Calculated properties

We ran r2SCAN+rVV10 on a W atom (in C4O4W; bonded to 4 C, and to 4 Ru of the surface) of the adsorbed product of the step W(CO)5* → W(CO)4* + CO* (earlier: W(CO)6 dissociates at its bond to CO) on bare (0001)-oriented ruthenium surface (at a coverage of 0.99/nm²) (remark: the product may have lower forms) and found that its smallest bonded W–C distance is 2.01 Å, its maximum bond distance r_max(W–C) is 2.05 Å, its d_min(W_ads–Ru_surf) is 2.57 Å, its d_max(W–Ru) to the surface is 3.28 Å and its height relative to the topmost heavy atom of the surface before adsorption is 2.2 Å.

When a W atom (bonded to 6 C, and to Mg of the surface) of intact adsorbed W(CO)6 on bare MgO(100) (coverage 0.71 per nm²) is calculated with r2SCAN+rVV10, the smallest bonded W–C distance is 2.00 Å, the maximum bond distance r_max(W–C) is 2.28 Å, the bond length between adsorbate W and surface Mg is 3.40 Å and the height relative to the topmost heavy atom of the surface before adsorption is 3.3 Å.

When a W atom (in C4O4W; bonded to 4 C and O, and to 2 Mo of the surface) of the adsorbed product of the step W(CO)5* → W(CO)4* + CO* (earlier: W(CO)6 dissociates at its bond to CO) on bare (110)-oriented molybdenum surface (at a coverage of 0.89/nm²) is calculated with r2SCAN+rVV10 (remark: the product may have lower forms), the smallest bonded W–C distance is 2.04 Å, the maximum bond distance r_max(W–C) is 2.34 Å, the bond distance R(W–O) is 2.05 Å, the d_min(W_ads–Mo_surf) is 2.63 Å, the d_max(W–Mo) to the surface is 2.77 Å and the height relative to the topmost heavy atom of the surface before adsorption is 2.1 Å.

When a surface W atom (bonded to 6 C; 2.8 Å below the surface's top heavy atom; one of 12 alike) of bare WC(0001), ending in W is calculated with r2SCAN+rVV10, the smallest bonded W–C distance is 2.20 Å and the maximum bond distance r_max(W–C) is 2.21 Å.

We ran r2SCAN+rVV10 on a W atom (in C4O4W; bonded to 4 C, and to O and 2 Ir of the surface) of reacted W(CO)6 (split into C4O4W (on Ir and O) and 2 × CO (on Ir)) on (2×2) phase of fcc-site O on Ir(111) at 1/4 ML coverage (at a coverage of 0.98/nm²) (remark: other products may be lower) and found that its smallest bonded W–C distance is 2.00 Å, its maximum bond distance r_max(W–C) is 2.15 Å, its bond length between adsorbate W and surface O is 2.26 Å, its d_min(W_ads–Ir_surf) is 2.57 Å, its d_max(W–Ir) to the surface is 2.95 Å and its height relative to the topmost heavy atom of the surface before adsorption is 1.1 Å.